Computed values

When W₂CuPd₃ intermetallic [Pmm2, #25] (on the lattice of W2PtPd3) is calculated with DFT-r2SCAN, the density of states within about 0.2 eV of the Fermi level is 0.551 states/eV per atom.

When Fe₅Ga intermetallic [Cmmm, #65] (-1.6% biaxial strain in the (001) plane) is calculated with r2SCAN+rVV10, the density of states within about 0.2 eV of the Fermi level is 0.529 states/eV per atom, the spin polarisation near the Fermi level is -34.53 % and the largest spin moment on one atom is 2.801 μB.

We ran DFT (LDA) on TaNbMn intermetallic [Imma, #74] and found that its density of states within about 0.2 eV of the Fermi level is 1.009 states/eV per atom, its spin polarisation near the Fermi level is 29.01 % and its largest spin moment on one atom is 0.931 μB.

We ran OFR2 on the tantalum niobium tungsten carbide Ta₂NbWC₃ [R3m, #160] and found that its density of states within about 0.2 eV of the Fermi level is 0.356 states/eV per atom.

We ran vdW-DF-cx on Ir₂PtNi intermetallic [I4̄m2, #119] (+0.75% biaxial strain in the (001) plane) and found that its density of states within about 0.2 eV of the Fermi level is 1.194 states/eV per atom, its mean Fermi velocity is 3.360 10⁵ m/s, its energy relative to the unstrained cell is 2.471 meV/atom and its mean in-plane stress, positive in tension is 3.217 GPa.

We ran DFT (LDA) on W3Co [Pm-3n] (on the lattice of V3Co) and found that its density of states within about 0.2 eV of the Fermi level is 1.210 states/eV per atom and its largest spin moment on one atom is 0.000 μB.

When the titanium molybdenum niobium carbide TiMo₂NbC₄ [Pmm2, #25] is calculated with DFT-r2SCAN, the density of states within about 0.2 eV of the Fermi level is 0.414 states/eV per atom.

We ran HISS on the ruthenium palladium arsenide RuPdAs [P4/nmm, #129] and found that its density of states within about 0.2 eV of the Fermi level is 0.719 states/eV per atom.

When Ti₆SiSn₂ [P6̄2m, #189] is calculated with DFT-PBEsol, the density of states within about 0.2 eV of the Fermi level is 0.540 states/eV per atom, the shear modulus (Hill average) is 62.52 GPa, the Young's modulus (Hill average) is 160.7 GPa, the elastic constant C11 is 214.2 GPa, the elastic constant C12 is 87.38 GPa and the elastic constant C13 is 92.84 GPa.

We ran DFT-r2SCAN on ZrTiNSe [R3m, #160] (on the lattice of ZrTiCSe) and found that its density of states within about 0.2 eV of the Fermi level is 0.571 states/eV per atom, its mean Fermi velocity is 3.922 10⁵ m/s, its Drude plasma energy (mean over directions) is 4.190 eV, its Drude plasma energy (in the basal plane) is 4.316 eV, its Drude plasma energy (along c) is 3.925 eV and its resistivity times mean free path, ρλ (mean over directions) is 12.64 10⁻¹⁶ Ω m².

We ran AM05 on Rh₂Zn₄GeSi [P6̄m2, #187] and found that its density of states within about 0.2 eV of the Fermi level is 0.198 states/eV per atom.

When the manganese phosphide Mn₂P [P4/nmm, #129] is calculated with DFT-PBEsol (remark: not the ground state), the density of states within about 0.2 eV of the Fermi level is 0.952 states/eV per atom, the spin polarisation near the Fermi level is 18.08 %, the shear modulus (Hill average) is 85.00 GPa, the Young's modulus (Hill average) is 220.1 GPa, the elastic constant C11 is 245.4 GPa and the elastic constant C12 is 187.5 GPa.

When the tantalum nickel boride TaNi₂B₄ [Immm, #71] is calculated with DFT-PBEsol, the density of states within about 0.2 eV of the Fermi level is 0.391 states/eV per atom, the shear modulus (Hill average) is 143.5 GPa, the Young's modulus (Hill average) is 369.6 GPa, the Poisson's ratio (Hill average) is 0.287, the longitudinal speed of sound in a polycrystal is 7.102 km/s and the transverse speed of sound in a polycrystal is 3.878 km/s.

We ran WC on NiAs-type ScTe [P6₃/mmc, #194] and found that its density of states within about 0.2 eV of the Fermi level is 0.852 states/eV per atom.

We ran DFT-HSE06 on the ruthenium boride RuB [I4₁md, #109] and found that its density of states within about 0.2 eV of the Fermi level is 0.442 states/eV per atom and its mean Fermi velocity is 3.980 10⁵ m/s.

When RhCuTe4 [P2/m] (-0.8% uniaxial strain along [100]) is calculated with MS-B86bl, the density of states within about 0.2 eV of the Fermi level is 0.338 states/eV per atom.